Computed values

Calculations on an ordered monolayer of the thiol C11H22S (R-SH → RS* + ½ H2, R = undec-10-enyl) on (0001) face of bare ruthenium (5.29 molecules per square nanometre, with 1 in the computational cell) with optB88-vdW on rev-vdW-DF2 geometries (remark: not checked against measurements; noisy by about 0.05 eV) yield a bare-substrate work function of 5.31 eV.
Calculations on an ordered monolayer of the sulfonic acid C10H5F17O3S (R-SO3H → RSO3* + ½ H2, R = 1H,1H,2H,2H-perfluorodecyl) on bare Cu(111) (2.6 molecules per nm², 1 per cell) with optB88-vdW on rev-vdW-DF2 geometries (remark: not checked against measurements; noisy by about 0.05 eV) yield a bare-substrate work function of 5.09 eV.